## otherwise H-covered Si(110), reaction SiH2CH3* → SiH* + CH4(g) (elimination from an adsorbed fragment; the group's CH3 leaves with one of its own H atoms) at two bonded surface atoms (Ge-SiH2CH3 and Ge-H), 1.25 nm² cell
r2SCAN+rVV10 results
ΔZPE of the activation barrier, relative to the path's initial state: -0.07 eV
ZPE contribution to the reaction energy, taken to the separated products: -0.03 eV

## α-cristobalite SiO2(101) with 4.9 Si-H per nm², etch step (*O)3SiH + HCl(g) → (*O)3SiCl + H2(g) (HCl replacing H), cell area 1.63 nm²
r2SCAN+rVV10 results
vibrational zero-point correction to ΔE‡ with respect to the pre-reaction adsorption complex: -0.03 eV
ZPE(TS) − ZPE(separated reactants): 0.01 eV
zero-point energy term in the adsorption energy of the pre-reaction complex: 0.04 eV
ZPE correction to the reaction energy (separated reactants → separated products): -0.11 eV

## NH₂-functionalized Si(100)-(2×1) with one NH₂/H pair on each dimer, identically oriented throughout the row, reaction N-H* + MgCp2 → N-Mg(C5H5)* + CpH (first ligand exchange), cell area 1.18 nm²
r2SCAN+rVV10 results
ΔZPE‡ relative to the adsorbed pre-reaction complex: -0.14 eV
zero-point energy of the transition state relative to that of the isolated reactants: -0.13 eV
ZPE correction to the reaction energy from separated reactants to separated products: -0.04 eV

## Ge(111):H (1 H per top Ge), etch step (*Ge)3GeH + H2O(g) + H2O(g) → (*Ge)2GeH(OH) + *GeH + H2O(g) (H2O breaking the Ge-Ge back bond, with a second H2O as the proton's relay), cell area 1.25 nm²
r2SCAN+rVV10 results
vibrational zero-point correction to ΔE‡ with respect to the pre-reaction adsorption complex: -0.10 eV
ZPE(TS) − ZPE(separated reactants): 0.03 eV
ΔZPE for co-adsorption of both molecules prior to reaction: 0.13 eV
ZPE correction to the reaction energy (separated reactants → separated products): 0.00 eV